Computed values

At the HSE06 on r2SCAN geometries level, an O atom (bonded to 3 In and 1 Zn; 3.64 Å from the defect) at an O vacancy (charge 0; the missing O was bonded to 3 In and 1 Zn; nearest metals In at 1.7 Å, Zn at 2.0 Å, In at 2.5 Å, In at 2.9 Å and In at 2.9 Å) in InGaZnO4 (amorphous, low density, 5.53 g/cm³) (remark: such values missed their lab check; a learned potential made the glass; the sign means little, as η is near 1) shows a C_Q (e²qQ/h) of ¹⁷O of 2.28 MHz. At the r2SCAN+rVV10 level, an inhibitor layer of butyltrihydroxysilane (bound by Si(nBu)(OH)3 → SiC4H11O3* + ½ H2) on bare W(110) (1.48 nm² cell) (remark: this method missed its lab check on layers' densities and losses) shows a differential adsorption reaction energy per molecule, 4 → 4.7 molecules/nm² (negative = exothermic) of -2.85 eV. At the scalar-relativistic PBE0 level, an isolated pair of neutral Ge and Cd atoms (lowest electronic state found, relative to the separate atoms) (remark: not checked against measurements) shows an interaction energy at a separation of 2.4 Å of -0.614 eV. According to harmonic transition-state theory on r2SCAN+rVV10//rev-vdW-DF2, the elementary step CH3CH(CH3)C(CH3)CH3* → CH3C(CH3)C(CH3)CH3* + H* on the Ru/Si-terminated (110) surface of RuSi in the CsCl structure type (remark: the same calculation in rev-vdW-DF2 missed its lab check on barriers) has a log10(k_1/s⁻¹), forward step, T = 200 °C of 11.8, a log10(k_1/s⁻¹), forward step, T = 300 °C of 12.3, a log10(k_1/s⁻¹), forward step, T = 400 °C of 12.6 and a log₁₀(k_−1/s⁻¹), reverse step, per site with θ = 1 for each reacting adsorbate, T = 300 °C of 11.1. According to LAK on r2SCAN geometries, a Ga atom (bonded to 4 O at 1.81 to 1.90 Å) (the lower in coupling of 2 such) in amorphous In-Ga-Zn oxide (In:Ga:Zn = 2:3:1) (defect-free, quenched sample 2) (remark: such values missed their lab check; a learned potential made the glass) has a ⁷¹Ga quadrupolar coupling constant C_Q of 15.6 MHz. At the harmonic transition-state theory on r2SCAN+rVV10//rev-vdW-DF2 level, CH3CHCH* dissociation to CH3CCH* + H* on the CoAl(110) surface exposing both Al and Co (remark: the same calculation in rev-vdW-DF2 missed its lab check on barriers; the slab's lower magnetic state isn't used) shows a log10(k_1/s⁻¹), forward step, T = 200 °C of 8.4, a log10(k_1/s⁻¹), forward step, T = 300 °C of 9.2, a log10(k_1/s⁻¹), forward step, T = 400 °C of 9.8 and a log₁₀(k_−1/s⁻¹), reverse step, per site with θ = 1 for each reacting adsorbate, T = 300 °C of -0.5. According to r2SCAN ΔSCF, an In atom (with a share of the trapped electrons; neighbours O at 2.24, 2.24, 2.26 and 2.32 Å; nearest metal Zn at 2.72 Å; 2.08 Å from the defect) at an O vacancy (charge 0; the missing O was bonded to 3 In and 1 Zn; nearest metals Zn at 1.8 Å, In at 2.1 Å, In at 2.6 Å, In at 2.7 Å and Ga at 3.1 Å) in amorphous In-Ga-Zn oxide (In:Ga:Zn = 4:2:3) (remark: not checked against measurements; a learned potential made the glass) has an In 3d core-level binding energy shift relative to the In average in the defect-free film of -0.40 eV. At the DFT (LDA) level, a parallel bilayer of HfSe2 on GaSe in AbbA BcA stacking (sites lettered from the bottom, anions in capitals, strained to a common lattice) (remark: not checked against measurements) shows a VBM relative to the vacuum level above of -5.636 eV and a conduction band edge E_c relative to the vacuum level on the upper side of -5.292 eV. According to one-shot HSE06 on r2SCAN+rVV10 orbitals and geometries, a free-standing (111) film of 2 cation layers cut from polar orthorhombic (Pca21) ZrO2 (polar axis c, with 4 H2O taken up on each face and 1 × (H⁺ taken off on the positive face and H⁺ added on the negative face) per 46 Å² cell) (remark: not checked against measurements; some molecules are loosely bound and turn easily; sensitive to the arrangement of H; the k-mesh can miss a band edge) has an electron affinity (EA) based on the bulk conduction band edge, on the face with positive polarisation charge of 1.33 eV and an electron affinity (EA) based on the bulk conduction band edge, on the face with negative polarisation charge of 0.68 eV. At the r2SCAN+rVV10 level, Mo4 cluster adsorbed on the clean (-111) surface of monoclinic HfO2 (lowest-energy geometry found, no chemical reaction with the support) (remark: this method missed its lab check) shows an excess energy per atom relative to the bulk metal of 2.58 eV, a per-atom atomization energy of the supported cluster, to free atoms and the bare surface of 3.40 eV and a dissociation energy into adsorbed 2-atom and 2-atom clusters of 2.94 eV. At the binary-encounter-Bethe (BEB) theory on Hartree-Fock orbitals with an ωB97M-V threshold level, gaseous SnH3Et (name: ethyltrihydridotin) (remark: not checked against measurements) shows a Maxwellian EII rate coefficient at kT_e = 2 eV of 2.6e-16 m³/s, a Maxwellian EII rate coefficient at kT_e = 3 eV of 2.3e-15 m³/s, a Maxwellian EII rate coefficient at kT_e = 5 eV of 1.5e-14 m³/s and a Maxwellian EII rate coefficient at kT_e = 10 eV of 7.9e-14 m³/s. At the DFT-HSE06 level, Mo_i in 4H-silicon carbide (most stable configuration on the diffusion path) (remark: a rival form or path lies close; the supercell may bias an open shell's anisotropy; not checked against measurements) shows an algebraically smallest eigenvalue of P_ij, the elastic dipole tensor, in the +1 charge state with E_F at the valence-band edge (positive if the crystal expands) of 11.3 eV, an intermediate principal value of the elastic dipole tensor (positive = expansive) for charge state +1, Fermi level at the VBM of 26.0 eV and a largest principal value of the elastic dipole tensor in charge state +1 with the Fermi level at the VBM (positive for lattice expansion) of 26.0 eV. At the DFT-PBEsol level, antisite mixing between the sublattices of titanium disilicide (TiSi2) (Cmcm, #63) (long-range atomic order 0.91, ordered limit 1, random limit 0) shows a minimum Ti–Ti nearest-neighbor distance of 2.61 Å, a minimum interatomic distance r_min for Ti-Si pairs of 2.43 Å and a minimum Si–Si nearest-neighbor distance of 2.35 Å. At the PBEsol ΔSCF on r2SCAN+rVV10 geometries level, a Si atom (in a molecule with no bond to the surface; bonded to 2 H and 2 N) of intact adsorbed SiH2(NEt2)2 on amorphous SiO2 surface at a coverage of 4.1 OH per nm² (at a coverage of 0.69/nm²) (remark: its lab check passed, but had no case like this; one small patch, and a learned potential made the glass; the surface is metastable, as it has a lower form) shows a Si 2p3/2 BE (vs. E_vac of the adsorbate-free surface, one-point calibration to experiment) of 106.21 eV and a Si 2p3/2 relative binding energy (substrate line set to zero) of -2.38 eV. At the DFT-r2SCAN level, O-vacancy defect near the interface of an amorphous SiO2 film on amorphous InGaZnO4 (model #2) (0.5 Å into the amorphous InGaZnO4 from interface 1, total charge +2, reaction: H in the O vacancy + H on a nearby anion → the vacancy + H2) (remark: one path at one site in one model; the reactants have a lower arrangement; only H's modes are counted, with one too many at the saddle; not checked against measurements) shows a forward-barrier shift from zero-point motion with hydrogen of -0.118 eV, a zero-point energy contribution to the forward reaction barrier for deuterium of -0.084 eV, a ΔE_ZPE,rev (H) of 0.056 eV, a zero-point vibrational energy correction to the reverse activation barrier, deuterium isotope of 0.040 eV, a reaction ZPE change, products minus reactants, with ¹H of -0.174 eV and a ZPE correction to the reaction energy (D) of -0.123 eV. According to DFT-r2SCAN, interstitial F in non-crystalline Ga-Zn oxide of metal ratio Ga:Zn = 1:1 (total charge -1, fluoride configuration, F forming a 1.89 Å bond to Ga and a 2.07 Å bond to Zn) (remark: a learned potential made the glass) has a highest harmonic wavenumber of the defect with the host atoms frozen of 462 cm^-1 and an AIM charge q(F) of that atom of -0.80 e. According to DFT-r2SCAN, O_i in zinc-blende aluminum antimonide (q = -2) has a d(O–Al) for the 3 closest Al atoms of 1.85 Å, a spring constant along the O–Al axis for each of the 3 nearest Al atoms of 7.9 eV/Å², a d(O–Sb) for the 3 closest Sb atoms of 3.09 Å, a spring constant along the O–Sb axis for each of the 3 nearest Sb atoms of 2.3 eV/Å², an O–Al distance (4th nearest Al atom) of 3.28 Å and a k_stretch(O–Al) for the 4th nearest Al of -0.4 eV/Å². According to RPBE//r2SCAN+rVV10, the reaction S(g) → S(surface) on initially unpassivated molybdenum (100) surface with sulfur adsorbed to an areal density of 15.2 atoms/nm² (0.79 nm^2 surface supercell) (remark: r2SCAN+rVV10 missed its lab check; a rebuilt layer, which a real surface needn't reach; r2SCAN+rVV10's magnetism here may be an artefact) has an integral reaction energy at this coverage, averaged from zero coverage of -4.63 eV. At the DFT-r2SCAN level, amorphous In-Ga-Zn oxide (In:Ga:Zn = 5:1:3) (remark: a learned potential made the glass) shows a fraction of Ga atoms with coordination number 4 of 77 %, a fraction of Ga atoms with coordination number 5 of 19 % and a fraction of Ga atoms with coordination number 6 of 4 %. According to B2GP-PLYP-D3(BJ)//ωB97X-D3(BJ), the gas-phase dissociative ionization e⁻ + Ta(NtBu)Br3 → Ta(NtBu)Br2⁺ + Br + 2 e⁻ (remark: not checked against measurements) has a 0 K thermochemical threshold energy of 11.80 eV. According to r2SCAN + Landauer transport, C interstitial at the asymmetric Σ75 (3 -4 0)/(2 -11 10) grain boundary in fcc Rh (misorientation 52.2°) (site at rank 1 of 141 in descending stability according to a machine-learned interatomic potential, solute atoms per area 0.92 nm⁻²) (remark: this method missed its lab check on pure metals' clean boundaries) has a change in specific resistance relative to the clean grain boundary of 0 fΩ m², an ASR (area-specific resistance) of 0.414 fΩ m², a 1 − T̄ for electrons incident from the (3 -4 0) grain (T̄ = mean transmission probability) of 49.3 %, a 1 − T̄ for electrons incident from the (2 -11 10) grain (T̄ = mean transmission probability) of 48.8 % and a Landauer–Büttiker conductance per unit area of 1.185 ×10¹⁵ S/m². At the DFT-r2SCAN level, C on Si's site next to a vacancy of N in beta-Si3N4 (P63/m) (charge -2, C1 symmetry) (remark: further local modes may be missing) shows a mean C–N distance (defect C to 2 N neighbours) of 1.469 Å and a total spin moment m_spin of 1 Bohr magnetons. According to r2SCAN+rVV10, the reaction Hf* + 4 F* + 4 CH4(g) → Hf(CH3)4(g) + 4 HF(g) at the added Hf atom (originally bonded to 6 F) on HfF4(100) with one added HfF4 unit (1.52 nm^2 surface supercell) (remark: this method missed its lab check on which materials etch) has an energy of the overall reaction per atom removed of 11.97 eV. At the DFT (LDA) level, wurtzite-structure GaN containing 4.17 at.% strontium and 4.17 at.% zirconium relative to total cations (fully relaxed, single Ga44Sr2Zr2N48 SQS, single domain) (remark: the same calculation in r2SCAN+rVV10 missed its lab check) shows a d33 piezoelectric coefficient of 4.3 pm/V, a d31 piezoelectric coefficient of -2.1 pm/V, a d15 piezoelectric coefficient of -4.0 pm/V and a thin-film piezoelectric coefficient d33,f along c, substrate-clamped of 3.02 pm/V. According to RPBE//rev-vdW-DF2, the reaction CoCp(CO)2* → Co(cyclo[CCHCHCHCH])(CO)2* + H* on Co(0001) (remark: this method puts whole depositions too far uphill) has an energy of reaction with all species adsorbed separately of 0.47 eV. According to PBE0-D3(BJ) on r2SCAN+rVV10 geometries, one N2 molecule in amorphous SiBCN with 8% H (modelled as Si28B24N54C8H10) (at one cell's lowest site, centred 3.06 Å from the nearest atom of the undisturbed glass, closest contact N to H 2.64 Å) (remark: not checked against measurements; the glass is a bond-switching model; for the intact gas, which may also react with the glass) has a solution energy (relative to the free gas, negative if bound) of -0.37 eV. According to TASK on r2SCAN geometries, β-Ga2O3 (C2/m) with Si on 8.33% of the Ga sites (3.2×10²¹ cm⁻³) (periodic array of neutral dopants, site beside 4 O, at the undoped r2SCAN lattice, no spin-orbit coupling) (remark: not checked against measurements) has an energy shift of the top of the valence band on doping, with the cores of the host atoms lined up of -0.089 eV, a spectral weight P_Km(k) of the valence band edge state of 86 %, a Si character at the top of the valence band of 0.2 %, an E_C(doped) − E_C(undoped) with the host cores aligned of -0.171 eV, a Bloch character retained by the conduction band edge of 98 % and a Si contribution to the conduction band minimum of 2.2 %. According to ωB97M(2)//PBE0-D3(BJ), the gas-phase reaction SeH(vinyl) → SeH + vinyl (remark: not checked against measurements) has a bond dissociation enthalpy at 298 K of 311.7 kJ/mol. According to harmonic transition-state theory on rev-vdW-DF2, the reaction Hacac* → acac* + H* on Sc/Si-terminated ScSi(010) (axes c < a < b) (Hacac: acetylacetone (enol), acac: acetylacetonate) (remark: this method missed its lab check on barriers; the program warned about an electronic state) has a log10(k_1/s⁻¹), forward step, T = 200 °C of 6.1, a log10(k_1/s⁻¹), forward step, T = 300 °C of 7.3, a log10(k_1/s⁻¹), forward step, T = 400 °C of 8.2, a log₁₀(k_−1/s⁻¹), reverse step, per site with θ = 1 for each reacting adsorbate, T = 300 °C of -0.6 and a log10 of the reaction probability per incident gas molecule at 300 °C of 0.0. At the optB88-vdW//rev-vdW-DF2 level, the reaction H2* + Cl* → HCl* + H* on Al/Ni-terminated NiAl(110) precovered with 8.5 Cl per nm² (0.94 nm² cell) (remark: not checked against measurements) shows an energy of reaction with all species adsorbed separately of 0.41 eV. At the B2GP-PLYP-D3(BJ)//ωB97X-D3(BJ) level, the gas-phase dissociative electron attachment e⁻ + ZrCl3(NEtMe) → ZrCl3⁻ + NEtMe (remark: not checked against measurements; a ground state's spin is unsure; spin-contaminated) shows a 0 K thermochemical threshold energy of 2.73 eV. At the B2GP-PLYP-D3(BJ)//ωB97X-D3(BJ) level, the gas-phase ion-pair formation e⁻ + SiH2(NCMe) → SiH(NCMe)⁺ + H⁻ + e⁻ (NCMe: acetonitrile) (remark: not checked against measurements) shows a 0 K thermochemical threshold energy of 8.71 eV.